Computed values

According to r2SCAN+U, a (110) slab of monoclinic Ni₅O₈ in No. 12 (top layer O, then O and Ni, from the bulk band edges) has an IP of 6.57 eV.